Compound  Symmetry  Case  Functional  Remark  Result
Sr3P3N7  P2/c  at 600 K  r²SCAN  -  median group velocity of heat-carrying phonons along the direction of lowest thermal conductivity 2.1 km/s; median heat-carrier lifetime in the least thermally conductive direction 7.8 ps
Pb3O(BO3)F  #57  -  r2SCAN+rVV10  -  cv at 298 K 0.246 J g⁻¹ K⁻¹
YAuPb  #216  electron carriers  r2SCAN + spin-orbit coupling  The undoped crystal's own electrons and holes change the coefficient by 10 μV/K or more up to 10²⁰ per cm³ at 300 K, up to 10²⁰ at 600 K and up to 10²⁰ at 900 K, and the second set's often at heavier doping and lower temperature too. Those values hang on the overlap, and on giving electrons and holes the same relaxation time. r2SCAN can close a real gap. HSE06 gives these bands no gap  (S²σ/τ)_max at T = 600 K subject to abs(S) ≥ 100 μV/K 35 ×10¹⁰ W/(m K² s)
YbCuBi  #186  -  r²SCAN  -  one-dimensional r.m.s. amplitude of vibration of ytterbium atoms at 298 K 0.104 angstrom; one-dimensional r.m.s. amplitude of vibration of copper atoms at 298 K 0.139 angstrom; one-dimensional r.m.s. amplitude of vibration of bismuth atoms at 298 K 0.091 angstrom